Computed values

Task: estimate the ωB97X result for TiSnSe4 (space group P2221).
Answer: computed E_g 6.21 eV